DFT results

ωB97M-V/SMD//B3LYP-D4 run on Hf–N bond scission by HF(aq) in the HfF₃-NHHf(OH)₃ cluster model of an oxidized Hf nitride surface, 3 added explicit waters, c(etchant) = 1 mol/L, via initial addition of the new group to the metal (remark: this method missed its lab check; the metal has fewer neighbors than in many solids, so may react far more easily than its film; the metal may hold too few waters; ωB97M-V's barriers on metals are below measured ones; forms with a further bridge, which can be much lower, were left out) finished: contribution of the gas-phase electronic energy to Δ‡G at T = 25 °C = 71.4 kJ/mol, continuum solvation contribution to ΔG‡ at 25 °C = 1.5 kJ/mol, ZPE correction to the activation free energy at 25 °C = -3.3 kJ/mol, thermal enthalpy contribution to the Gibbs free energy of activation at 25 °C = -0.7 kJ/mol, −TΔS‡ at 25 °C = 1.1 kJ/mol
DFT-PBEsol run on Zr4Al3 (P6/mmm), antisite disorder, long-range order parameter 0.01, where 1 is ordered and 0 random (remark: the lattice partly rebuilt itself on relaxing; a cell changed shape, which a film might not allow) finished: D_calc = 5.32 g/cc, (V − V_perfect)/V_perfect at equal number of lattice sites (uncertainty ≥ 0.5 pp) = 3.3 %
LAK on r²SCAN geometries run on amorphous In-Zn oxide (In:Zn = 1:3), Zn atom (bonded to 4 O; 3.96 Å from the defect) at an O vacancy (charge 0; the missing O was bonded to 3 In and 1 Zn; nearest metals In at 1.8 Å, In at 2.0 Å, Zn at 2.5 Å, In at 2.7 Å and In at 3.5 Å) (remark: such values missed their lab check; a learned potential made the glass; it may ionize in a larger cell; the sign means little, as η is near 1) finished: electric quadrupole interaction constant C_Q(⁶⁷Zn) = 23.3 MHz
one-shot HSE06 on r²SCAN+rVV10 orbitals and geometries run on freestanding Ga₂O₃ membrane with (100) faces and 6 cation layers, taken from the β polymorph (C2/m), indexed on a 12.2 × 3.0 × 5.8 Å cell, 2×1 cell, bare, doped with 1 Mg for Ga and 1 interstitial H per 35 Å² cell, dopants in the second cation layer (remark: not checked against measurements; the k-mesh can miss a band edge) finished: vacuum level on the side nearer the dopants minus the valence band edge energy = 8.04 eV, energy from the valence band maximum to the vacuum level at the far face = 7.94 eV, electron affinity (EA) at the face closest to the dopants = 4.19 eV, EEA at the face opposite the dopant side = 4.08 eV, calculated band gap (counting any surface states) = 3.86 eV
DFT (r2SCAN) run on amorphous In₂O₃, O atom (bonded to 4 In; 3.42 Å from the defect) at interstitial H (charge -1; as a hydroxyl; nearest metals In at 2.3 Å, In at 2.6 Å, In at 2.7 Å, In at 2.9 Å and In at 3.0 Å) (remark: not checked against measurements; a learned potential made the glass; metals trap two of the electrons, and in HSE06 such forms are almost never as stable as charge +1; includes a lasting rearrangement of the glass; without the cell's charged background, about 0.2 eV higher per unit of positive charge; with the core hole its sign may differ) finished: O 1s BE shift (initial state only) vs. mean O BE of the defect-free film = 0.25 eV, ΔEB(O 1s, initial state) with respect to the same site in the defect-free cell = -0.03 eV
LAK on r²SCAN geometries run on non-crystalline In–Ga–Zn oxide with [In]:[Ga]:[Zn] = 2:1:3, Zn atom (bonded to 5 O; 3.31 Å from the defect) at an O vacancy holding one H (charge -1; as H on metal; the missing O was bonded to 2 In and 1 Ga; nearest metals In at 1.9 Å, Ga at 1.9 Å, In at 2.4 Å, Zn at 2.6 Å and Zn at 3.3 Å) (remark: such values missed their lab check; a learned potential made the glass; it may ionize in a larger cell; metals trap two of the electrons, and in HSE06 such forms are almost never as stable as charge +1; the sign means little, as η is near 1) finished: electric quadrupole interaction constant C_Q(⁶⁷Zn) = -23.4 MHz
PBEsol on HSE06 geometries run on HfZrO4 (Pc), Al on Hf's site next to C on O's site, polar orthorhombic phase, Hf and Zr in alternate (001) planes, charge 0, spin 1/2, on the O site with 2 Hf and 1 Zr at a mean 2.11 Å, about C1 symmetry, nucleus: Zr with 7 O at 2.09 to 2.26 Å, 3.15 Å from the atom with the most spin finished: quadrupolar coupling constant of ⁹¹Zr = -37.7 MHz, N↑ − N↓ in the atom's Voronoi cell = 0.012 electrons
r²SCAN+rVV10 run on SiO₂(0001) (α-quartz, bare, siloxane termination), reaction ZrCl4 → ZrCl3* + Cl* (dissociative adsorption), cell area 1.44 nm² (remark: another bond may react more easily; may be largely strain) finished: ZPVE correction to the reaction energy from separated reactants to the product = -0.01 eV
r²SCAN with semicore states run on amorphous In-Zn mixed oxide with a molar In-to-Zn ratio of 1:2, O atom (bonded to 2 In and 2 Zn at 1.93 to 2.35 Å), no defects, quench #4 (remark: such values missed their lab check; a learned potential made the glass) finished: ¹⁷O quadrupolar coupling constant C_Q = 1.93 MHz
r²SCAN ΔSCF on r²SCAN+rVV10 geometries run on Mo(110), with half a layer of O in threefold hollows (2×1), F atom (bonded to C; one of 6 alike) of intact adsorbed hexafluoroacetylacetone (enol), coverage 0.89 per nm² (remark: not checked against measurements; at best metastable, as a reacted form is lower) finished: core-level F 1s binding-energy shift (relative to F bonded to C in gaseous Hhfac, a mean over 6 such atoms, after adding the adsorbate-free surface's work function) = -1.93 eV, initial-state part of the F 1s shift (relative to F bonded to C in gaseous Hhfac, a mean over 6 such atoms, after adding the adsorbate-free surface's work function) = -0.06 eV, final-state (screening) part of the F 1s shift (relative to F bonded to C in gaseous Hhfac, a mean over 6 such atoms, after adding the adsorbate-free surface's work function) = -1.87 eV
optB88-vdW//rev-vdW-DF2 run on CH2OH adsorbed on Rh(211) precovered with 2.8 CH2CHCH2 per nm², 1.07 nm² cell (remark: the same calculation in rev-vdW-DF2 missed its lab check on clean surfaces) finished: E_form (ref. CH₄(g), H₂O(g), H₂(g)) = 0.90 eV, coverage-induced change in adsorption energy from the clean surface (positive if weaker) = 0.36 eV
optB86b-vdW on r²SCAN geometries run on Mo₂N (I4₁/amd, no. 141), interstitial Na atom (remark: not checked against measurements; the host's order may not be its lowest; the perfect host can distort, which makes this less sure) finished: dissolution energy of Na, referenced to bulk Na = 6.32 eV